| compound | symmetry | theory | calculated electronic band gap [eV] |
|---|---|---|---|
| Nb2AuAl | I4/mmm | GW (G₀W₀@PBEsol) | 0.00 |